r²SCAN ΔSCF on r²SCAN+rVV10 geometries predicts that a surface Zr atom (bonded to 6 O, and to O of the adsorbate; 1.3 Å below the adsorbate-free surface's top heavy atom) beside the adsorbed product of the step O-Hf(NEtMe)3* + H2O → O-Hf(NEtMe)2(OH)* + HNEtMe (earlier: Hf(NEtMe)4 binds at O-H and loses NEtMe as HNEtMe) on hydroxylated monoclinic ZrO2 (-111) facet with 4.5 μ-OH groups per nm² (coverage 0.75 per nm²) (remark: its lab check passed, but had no case like this; the product may have lower forms; less sure, as electrons probably drifted into a level that the hole pulls down; less sure for a transition metal in a compound) has a Zr 3d5/2 binding energy shift relative to the substrate peak of 0.29 eV and a Zr 3d5/2 final-state shift vs. the substrate line of 0.10 eV.